Simulation summary

triclinic C10H7ClN4 (No. 2) | r²SCAN+rVV10 | electrons per atom (filled shells, C 2p) 2.7 | band centre from the valence band top (filled shells, C 2p) -4.83 eV | electrons per atom (filled shells, H 1s) 0.7 | band centre from the valence band top (filled shells, H 1s) -5.30 eV | electrons per atom (filled shells, N 2p) 3.0 | band centre from the valence band top (filled shells, N 2p) -5.02 eV
monoclinic Zn5GaAl6 (No. 10) | r2SCAN | electrons per atom (filled shells, Al 3p) 2.5 | band centre from the Fermi level (filled shells, Al 3p) -4.55 eV
Cs3Ge2Cl9 (P3m1) | r²SCAN+rVV10 | electrons per atom (filled shells, Cs 5p) 6.0 | band centre from the valence band top (filled shells, Cs 5p) -7.01 eV | electrons per atom (filled shells, Ge 4s) 1.5 | band centre from the valence band top (filled shells, Ge 4s) -7.47 eV | electrons per atom (filled shells, Ge 4p) 1.9 | electrons per atom (filled shells, Cl 3p) 5.5
cubic BaAu2F12 (No. 215) | r2SCAN | electrons per atom (filled shells, Ba 5p) 6.0 | band centre from the valence band top (filled shells, Ba 5p) -10.23 eV | electrons per atom (filled shells, Au 5d) 7.9 | band centre from the valence band top (filled shells, Au 5d) -5.28 eV | electrons per atom (filled shells, F 2p) 5.5 | band centre from the valence band top (filled shells, F 2p) -2.40 eV
tetragonal BaCdBi2 (No. 139) | r²SCAN+rVV10 | electrons per atom (filled shells, Ba 5p) 6.0 | band centre from the Fermi level (filled shells, Ba 5p) -13.76 eV | electrons per atom (filled shells, Cd 4d) 10 | band centre from the Fermi level (filled shells, Cd 4d) -9.28 eV | electrons per atom (filled shells, Bi 6s) 1.9 | band centre from the Fermi level (filled shells, Bi 6s) -10.60 eV
C13H18N8 (P-1) | r²SCAN+rVV10 | electrons per atom (filled shells, C 2p) 2.6 | band centre from the valence band top (filled shells, C 2p) -5.36 eV | electrons per atom (filled shells, H 1s) 0.6 | band centre from the valence band top (filled shells, H 1s) -5.65 eV | electrons per atom (filled shells, N 2p) 3.6 | band centre from the valence band top (filled shells, N 2p) -4.50 eV
tetragonal LaGa2Sn (No. 123) | r2SCAN | electrons per atom (filled shells, La 5d) 2.5 | band centre from the Fermi level (filled shells, La 5d) -2.57 eV | electrons per atom (filled shells, La 4f) 0.2 | band centre from the Fermi level (filled shells, La 4f) -1.34 eV | electrons per atom (filled shells, Ga 4s) 1.3 | band centre from the Fermi level (filled shells, Ga 4s) -5.53 eV
rhombohedral Mn3CrO8 (No. 166) | r²SCAN+U+rVV10 | electrons per atom (filled shells, Mn 3d) 4.8 | band centre from the valence band top (filled shells, Mn 3d) -4.18 eV | electrons per atom (filled shells, Cr 3d) 3.9 | band centre from the valence band top (filled shells, Cr 3d) -3.09 eV | electrons per atom (filled shells, O 2p) 4.8 | band centre from the valence band top (filled shells, O 2p) -3.20 eV
rhombohedral CaPd2Sn (No. 166) | r2SCAN | electrons per atom (filled shells, Pd 4d) 9.5 | band centre from the Fermi level (filled shells, Pd 4d) -3.02 eV | electrons per atom (filled shells, Sn 5s) 1.5 | band centre from the Fermi level (filled shells, Sn 5s) -7.81 eV | electrons per atom (filled shells, Sn 5p) 3.1 | band centre from the Fermi level (filled shells, Sn 5p) -2.88 eV
orthorhombic LaNiGa2 (No. 65) | r2SCAN | electrons per atom (filled shells, Ga 4s) 1.1 | band centre from the Fermi level (filled shells, Ga 4s) -6.39 eV | electrons per atom (filled shells, Ga 4p) 2.3 | band centre from the Fermi level (filled shells, Ga 4p) -2.52 eV
cubic Li2AgSb (No. 216) | r2SCAN | electrons per atom (filled shells, Ag 4d) 9.9 | band centre from the valence band top (filled shells, Ag 4d) -5.62 eV | electrons per atom (filled shells, Sb 5s) 1.7 | band centre from the valence band top (filled shells, Sb 5s) -10.11 eV | electrons per atom (filled shells, Sb 5p) 4.6 | band centre from the valence band top (filled shells, Sb 5p) -3.24 eV
La6Bi3TeSe2 (C2/m) | r²SCAN+rVV10 | electrons per atom (filled shells, La 5d) 2.0 | electrons per atom (filled shells, La 4f) 0.2 | band centre from the Fermi level (filled shells, La 4f) -1.93 eV | electrons per atom (filled shells, Bi 6s) 1.5 | band centre from the Fermi level (filled shells, Bi 6s) -10.80 eV | electrons per atom (filled shells, Bi 6p) 3.6